* bare Cu(111) substrate, ordered monolayer of the alcohol C8H18O (R-OH → RO* + ½ H2, R = octyl), packing density 5.21 molecules/nm², 2 per supercell: optB88-vdW on rev-vdW-DF2 geometries (remark: this kind of calculation missed its lab check; such changes were mostly too negative; noisy by about 0.05 eV) overlayer-induced change in work function ΔW -1.44 eV